Q: What does r2SCAN+U give for ZnWO3 (C2/m)?
A: The calculated minimum direct band gap is 1.85 eV.

Q: What does r2SCAN give for the (10-17) Co3RuY2 surface (R-3m)?
A: The E_surf is 1.69 J m⁻².

Task: estimate the r2SCAN result for InNbScTc (F-43m).
Answer: mass per unit volume 7.97 g/cm³, energy of cohesion 4.98 eV atom⁻¹ and density of states at the Fermi energy 0.315 per eV per atom

Q: What does r2SCAN give for BiLaSiV3 (Pmm2)?
A: The mean atomic volume is 20.8 Å3/atom.

Task: estimate the r2SCAN result for CoGa2 (P4/mmm).
Answer: mean atomic volume 14.0 Å3/atom

Task: estimate the r2SCAN+rVV10 result for YCu3Sb3 (Pmn21).
Answer: ΔH_f -0.39 eV atom⁻¹

Task: estimate the r2SCAN result for Ta2Ni3CuAl2 (Pn-3m).
Answer: net magnetization 0.00 Bohr magnetons per atom

Q: What does r2SCAN give for CrMgP (R-3m)?
A: The bulk modulus B_0 is 72 GPa.

Task: estimate the r2SCAN+rVV10 result for PmBr3 (promethium bromide) (R-3) (remark: 4f moments left out).
Answer: net magnetization 0.00 Bohr magnetons per atom

Task: estimate the r2SCAN+U result for Ni2O5Sc2 (Cmcm).
Answer: mean atomic volume 10.2 Å3/atom

Q: What does r2SCAN give for ordered Ga1.5Al0.5O3 (P21/m)?
A: The mass per unit volume is 5.42 g/cm³, the energy relative to the most stable decomposition products is 4 meV per atom and the energy of cohesion is 5.30 eV atom⁻¹.

Task: estimate the r2SCAN result for AlBCo (Pmmm).
Answer: ΔH_f -0.27 eV atom⁻¹

Q: What does r2SCAN give for CrFeNiO4 (Imma)?
A: The ΔH_f is -1.88 eV atom⁻¹.

Task: estimate the r2SCAN+U result for the (100) F8Fe2Mn surface (Cmmm).
Answer: E_surf 0.39 J m⁻²

Task: estimate the r2SCAN+rVV10 result for NbCuAu3As2 (P-6) (no spin).
Answer: ΔH_f -0.05 eV atom⁻¹

Task: estimate the r2SCAN result for CaNi3Se4 (R-3m).
Answer: mass per unit volume 6.01 g/cm³, energy relative to the most stable decomposition products 87 meV per atom and energy of cohesion 4.02 eV atom⁻¹